Compound & System & Functional & Remark & Result \\
\hline
Co(TMEDA)Cl₂* + SiCl₃* → Co(TMEDA)Cl* + SiCl₄* on Co/Si-terminated CoSi₂(110) & tmeda: tetramethylethylenediamine & RPBE//rev-vdW-DF2 & this method puts whole depositions too far uphill & ΔE_rxn (species adsorbed separately) -0.32 eV \\
H transfer to the surface (Si₃H₈* → SiH₃SiHSiH₃* + H*) on the Si-terminated TaSi₂(101̄2) slab with a preadsorbed Br layer of 7.9 atoms nm⁻² & 1.53 nm² cell & r2SCAN+rVV10//rev-vdW-DF2 & not checked against measurements; the surface itself rearranges; an adsorbed state may be short-lived; it may split as it lands; the layer has a lower arrangement that the search missed; may include a further rebuilding of the surface & ΔE_rxn (species adsorbed separately) 0.52 eV \\
the reaction CH3N(CH2)CH3* → CH3N(CH2)CH2* + H* on Al-terminated NiAl(100) & - & rev-vdW-DF2 & not checked against measurements & ΔE_rxn (species adsorbed separately) -0.65 eV \\
splitting of an adsorbed O₂ molecule into 2 O adatoms on Rh(100) & - & RPBE//rev-vdW-DF2 & not checked against measurements & ΔE_rxn (species adsorbed separately) -2.09 eV \\
elementary step cyclo[CCHCHCHCHCH]* → cyclo[CCCHCHCHCH]* + H* on the Si/Ti-terminated Ti₅Si₃(0001) surface & - & r2SCAN+rVV10//rev-vdW-DF2 & not checked against measurements; run without spin, with rev-vdW-DF2's change with spin added; the program warned about an electronic state & ΔE_rxn (species adsorbed separately) -1.60 eV \\
elementary step IrF₆* + B* → IrF₅* + BF* on Ir(100) & - & rev-vdW-DF2 & this method puts whole depositions too far uphill & ΔE_rxn (species adsorbed separately) -2.65 eV \\
the reaction C2H2* → 2 CH* on Ru/Si-terminated CsCl-type RuSi(110) precovered with 14.4 Si per nm² & 0.97 nm² cell & optB88-vdW//rev-vdW-DF2 & not checked against measurements; the surface itself rearranges; an adsorbed state may be short-lived & ΔE_rxn (species adsorbed separately) -1.32 eV \\
reaction Ru(Me-amd)2(CO)2* → Ru(Me-amd)2(CO)* + CO* on Al/Ru-terminated RuAl(110) & Me-amd: N,N'-dimethylacetamidinate & RPBE//rev-vdW-DF2 & this method puts whole depositions too far uphill & ΔE_rxn (species adsorbed separately) -0.82 eV \\
otherwise clean 2×1 surface of fully strained Si₀.₅Ge₀.₅(001) on Si, in-plane strain −2.0% & reaction SiHCl2* → SiHCl* + Cl* (decomposition of an adsorbed fragment; the group's Cl moves to a surface Si atom that is three or more bonds from its site, and its Si atom bonds to a surface Si atom that is two bonds from its site) at the two atoms of one dimer (Si-SiHCl2 and Si-H), 2.36 nm² cell & HSE06-D3(BJ)//r2SCAN+rVV10 & not checked against measurements; a state with two lone dangling bonds may have a lower, spin-polarized form; one random arrangement of the alloy & reaction energy, E(products) − E(reactants) -0.46 eV \\
α-cristobalite SiO2(101) with 4.9 single silanols per nm² & etch step (*O)3SiF + SF4(g) → (*O)2SiF2 + *OSF3 (SF4 breaking the Si-O back bond), 1.63 nm² cell & RPBE//r2SCAN+rVV10 & not checked against measurements & reaction energy from separated reactants to product at the most favorable site found 1.38 eV \\
reaction Al(CH₃)₃F* → Al(CH₃)₂F* + CH₃* on Al-terminated D0₂₃-ZrAl₃(110) & - & optB88-vdW//rev-vdW-DF2 & this method puts whole depositions too far uphill & ΔE_rxn (species adsorbed separately) -0.41 eV \\
Mo(PF₃)₅* dissociation to Mo(PF₃)₄* + PF₃* on β-Mo₂N(001) (Mo/N termination) & - & optB88-vdW//rev-vdW-DF2 & this method puts whole depositions too far uphill & ΔE_rxn (species adsorbed separately) -1.18 eV \\
SiFN(CH₃)₂* → N(CH₃)₂* + SiF* on the Mo/Si-terminated tetragonal MoSi₂(110) surface & - & r2SCAN+rVV10//rev-vdW-DF2 & not checked against measurements & ΔE_rxn (species adsorbed separately) 0.56 eV \\
hydroxylated α-Al2O3(0001), with 15.3 bridging OH per nm² & reaction O-H* + O-La(OH)2* → (O)2La(OH)* + H2O (condensation; following O-H* + LaCp3 → O-La(C5H5)2* + CpH and then O-La(C5H5)2* + H2O → O-La(C5H5)(OH)* + CpH and then O-La(C5H5)(OH)* + H2O → O-La(OH)2* + CpH; the grafted La is bonded to one O and two OH of the surface), 1.37 nm² cell & r2SCAN+rVV10 & not checked against measurements & ΔE_rxn (to separated products) 1.55 eV; reaction energy to the infinitely separated products, at the most favorable site found 1.31 eV; reaction energy with the products still adsorbed 0.47 eV; desorption energy of the gas-phase product 1.08 eV \\
reaction SiH2I2* → SiHI2* + H* on Si-terminated IrSi(011) (axes b < a < c) precovered with 4.4 PF3 per nm² & 1.57 nm² cell & r2SCAN+rVV10//rev-vdW-DF2 & not checked against measurements; an adsorbed state may be short-lived & ΔE_rxn (species adsorbed separately) -0.20 eV \\
reaction AlH(Me-amd)* → Al(Me-amd)* + H* on Al/Cu-terminated θ-CuAl2(101) & Me-amd: N,N'-dimethylacetamidinate & r2SCAN+rVV10//rev-vdW-DF2 & this method puts whole depositions too far uphill & ΔE_rxn (species adsorbed separately) -0.37 eV \\
CoH(PF₃)₄(ad) → Co(PF₃)₄(ad) + H(ad) on Co/Si-terminated CoSi(100) precovered with 12.8 × 10¹⁴ Si atoms/cm² & 1.56 nm² cell & optB88-vdW//rev-vdW-DF2 & this method puts whole depositions too far uphill & ΔE_rxn (species adsorbed separately) -1.04 eV \\
borophosphosilicate glass with three B and two P to 14 Si (modelled as Si28B6P4O75) & reaction Si-O + H2S → Si-SH + H-O of one molecule with one Si-O bond, mean over 3 typical bonds & rev-vdW-DF2 on r2SCAN+rVV10 geometries & the same calculation in r2SCAN+rVV10 missed its lab check on reaction energies; the glass is a bond-switching model & reaction energy ΔE referenced to the isolated molecule and the bare glass, negative if favorable 1.38 eV \\
Au(111) with 0.9 F per nm² on its terrace & etch step *AuF + *F → AuF2(g) (the Au is an adatom, and takes F from the terrace), 1.16 nm² cell & RPBE//r2SCAN+rVV10 & not checked against measurements; the open-shell product is less sure & net reaction energy after product desorption 1.02 eV; product desorption energy 1.48 eV \\
reaction Si₂H₆* + I* → SiH₃SiH₂* + HI* on Sc/Si-terminated ScSi(010) (axes c < a < b) & - & rev-vdW-DF2 & not checked against measurements & ΔE_rxn (species adsorbed separately) 2.06 eV \\
otherwise H-terminated Si(001)-(2×1) & reaction B(C2H5)2* → BH(C2H5)* + C2H4(g) (β-hydride elimination; the group's β H atom goes to the B atom that bore the alkyl) at the two atoms of one dimer (Si-B(C2H5)2 and Si-H), 2.36 nm² cell & RPBE//r2SCAN+rVV10 & not checked against measurements & ΔE_rxn (to separated products) 1.12 eV \\
(101)-oriented anatase TiO₂ with a clean surface & reaction ZnEt* → Zn* + Et* (further dissociation; following ZnEt2 → ZnEt* + Et*; the grafted Zn is bonded to two O of the surface), 1.16 nm² cell & r2SCAN+rVV10 & not checked against measurements & reaction energy, E(products) − E(reactants) 1.37 eV; reaction energy for forming the product at the most favorable site found 1.24 eV \\
amorphous Si₄₀O₄₀N₁₈C₁₀H₁₄ cell representing SiOCN with 11 at.% H & reaction Si-N + H2S → Si-SH + H-N of one molecule with one Si-N bond, at one 1.72 Å bond picked for a low transition state, with the attacked Si bonded to 1 O and 3 N, and the leaving N to 1 H and 2 Si at angles of 116° and 116° to the bond & r2SCAN on r2SCAN+rVV10 geometries & the same calculation in r2SCAN+rVV10 missed its lab check on reaction energies; the glass is a bond-switching model; the attacked bond doesn't fully break & reaction energy ΔE referenced to the isolated molecule and the bare glass, negative if favorable 0.28 eV \\
surface reaction CHOH* → CH* + OH* on η2 CuAl(001) (Al/Cu termination, b < c < a setting) & - & rev-vdW-DF2 & not checked against measurements & ΔE_rxn (species adsorbed separately) -1.46 eV \\